Computed values

Compound; Case; Theory; Remark; Result
L12 ZrPt₃; r2SCAN-relaxed structure; LAK + Boltzmann transport with a constant mean free path; not checked against measurements; "transverse orbital magnetoresistance Δρ/ρ (averaged over three axes, with field times mean free path at 100 T nm) 1.2 %; transverse orbital magnetoresistance Δρ/ρ (averaged over three axes, with field times mean free path at 1000 T nm) 68 %; longitudinal orbital magnetoresistance Δρ/ρ (averaged over three axes, with field times mean free path at 100 T nm) 0.058 %; longitudinal orbital magnetoresistance Δρ/ρ (averaged over three axes, with field times mean free path at 1000 T nm) 0.56 %"
chlorine-terminated m-HfO₂(1̄11) with a Cl surface density of 9.2 nm⁻²; top Hf atom (originally bonded to 4 O and 3 Cl) carrying 1 NMe2 (the surface has 1 Cl fewer), surface area of 1.31 nm² per cell; r²SCAN+rVV10; includes the strain of a crowded layer; "Bader charge of the Hf atom 2.47 e; total Bader charge of the ligands -0.42 e; outward displacement of the Hf atom 2.52 Å; length of the Hf atom's shortest bond to the surface 2.08 Å; number of the Hf atom's remaining bonds to the surface 4"